Simulation summary

crystal	system	theory	remark	reaction barrier measured from the adsorbed reactant [eV]	E$_{TS}$ relative to the gas-phase reactant [eV]
reaction Ru(Me-amd)2(CO)2* → Ru(CH3NC(CH3)NCH2)(Me-amd)(CO)2* + H* on Ru(0001) precovered with 1.3 Me-amd per nm²	1.59 nm² cell, Me-amd: N,N'-dimethylacetamidinate	r2SCAN+rVV10//rev-vdW-DF2	the same calculation in rev-vdW-DF2 missed its lab check on clean surfaces' barriers; the search may have missed a lower arrangement of the layer	0.46	-4.51